Computed values

Calculations on Y₆SiTe₃S₂ [C2/m, monoclinic] with HSE06 yield an average DOS within approximately ±0.4 eV of the Fermi level of 0.316 states/eV per atom.
With r²SCAN+SOC, we obtain for AuRh₃Y₄ [P4/mmm, tetragonal] an average DOS within approximately ±0.4 eV of the Fermi level of 0.520 states/eV per atom.
Calculations on CrNbB₈ [C2/m, monoclinic] with GGA-PBEsol yield a formation enthalpy of -0.18 eV/atom.
Calculations on tantalum replacing selenium (site 2 of 2) in epsilon-InSe [P6̄m2, hexagonal] (on 1 of 16 sublattice sites) with HSE06 (remark: doubtful) yield a total spin moment ms of the cell of 0.500 Bohr magnetons and a largest local magnetic moment (spin contribution) of 0.123 Bohr magnetons.
With r²SCAN, we obtain for a (100) slab of SrB₂C₂ [P4/mbm, tetragonal] (film 10.8 angstroms in thickness) an E_vac − E_CBM of 3.72 eV.
With HISS, we obtain for sodium replacing calcium in titanite-type CaGe₂O₅ [C2/c, monoclinic] (on 1 of 4 sublattice sites) a computed HOMO-LUMO gap of 3.507 eV, a total spin moment ms of the cell of 1 Bohr magnetons and a largest local magnetic moment (spin contribution) of 0.842 Bohr magnetons.
Calculations on Y6BS5 [C2/m] with GGA-PBEsol yield a bulk modulus B of 96 GPa.
With r²SCAN, we obtain for a (010) slab of Al₄Cu₂Co [Cm, monoclinic] (film 5.5 angstroms in thickness) (remark: doubtful) a work function Φ of 4.20 eV.
Calculations on a (001) slab of Pd₄P [I4₁/a, tetragonal] (film 11.1 angstroms in thickness) with r²SCAN+SOC yield an average DOS within approximately ±0.2 eV of the Fermi level of 0.440 states/eV per atom.
Calculations on Mg2AgGaTe4 [I-42m] with HSE06 yield a computed largest energy gap near the Fermi level of 2.119 eV and a computed HOMO-LUMO gap of 2.119 eV.
With GGA-PBEsol, we obtain for ZnCu₂SiS₃Se [Ama2, orthorhombic] a formation enthalpy of -0.53 eV/atom.
Calculations on Cd₂Sc₂Al₃Mg [Immm, orthorhombic] with r²SCAN yield a V/N of 19.3 Å³ per atom.
Calculations on zirconium replacing iodine (site 2 of 4) in AuNaI₄O₁₂ [P1, triclinic] (on 1 of 8 sublattice sites) with HSE06 yield a unit cell dimension a of 5.672 Å, a lattice parameter b of 6.918 Å, a lattice parameter c of 8.034 Å, an average distance from the dopant site to its 3 nearest neighbors of 2.005 Å and a change in cell volume per atom of -5.858 %.
Calculations on a neutral oxygen interstitial defect in Ni₄Pd₄Pt [I4/mmm, tetragonal] (27 atoms/cell) with r²SCAN yield a max. displacement of host atoms of 0.392 Å.
Calculations on a (111) slab of β-Co (film 6.0 angstroms in thickness) with GGA-PBEsol yield a surface energy σ of 2.53 J m⁻². In the lab, Co (Fm-3m) shows a mean surface energy of 2.282 J/m² (high temperature, near melting point).
With r²SCAN, we obtain for Br substituting for O in zircon-type LuVO4 [I41/amd] (1 in 24) (remark: doubtful) a computed largest energy gap near the Fermi level of 2.230 eV. When undoped LuVO4 (I41/amd) is measured, the band gap is 3.8 eV (single crystal).
With TASK, we obtain for a neutral Al-on-Nb antisite in MgNbRuAl [F-43m] (32-atom cell) (remark: doubtful: the moment doesn't fit the electron count, so bands are partly filled on this k-mesh) a total spin moment ms of the cell of 0.651 Bohr magnetons and a largest local magnetic moment (spin contribution) of 0.041 Bohr magnetons.
With GGA-PBEsol, we obtain for Sn₃Cu₁₁LiY₆Ge₉ [P2, monoclinic] an average DOS within approximately ±0.4 eV of the Fermi level of 0.321 states/eV per atom.
With r²SCAN, we obtain for aluminum replacing platinum in Ga₄Zn₃PtBa₂ [P4̄m2, tetragonal] (on 1 of 4 sublattice sites) (remark: doubtful) an energy of substitution of 0.89 eV.
With HSE06, we obtain for tungsten replacing silicon in chalcopyrite MgSiP₂ [I4̄2d, tetragonal] (on 1 of 10 sublattice sites) an energy of substitution of 2.52 eV.
With r²SCAN, we obtain for the (110) surface of Zn2CdS3 [Cmc21] (11.7 Å film) an E_vac − E_CBM of 3.67 eV.
With HSE06, we obtain for Hg₆TeSSe₄ [Cm, monoclinic] a mixing enthalpy with respect to Cmc21 Hg₃SSe₂ and Cmc21 Hg₃TeSe₂ of 4.911 meV atom⁻¹.
Calculations on CuPd₇As₂ [I4/mmm, tetragonal] with optB88-vdW (remark: doubtful: it includes the strain energy of another functional's geometry) yield a formation enthalpy of -0.18 eV/atom.
Calculations on SnCuO₃ [Pmma, orthorhombic] with TM yield a net spin moment of 0.20 μB/atom.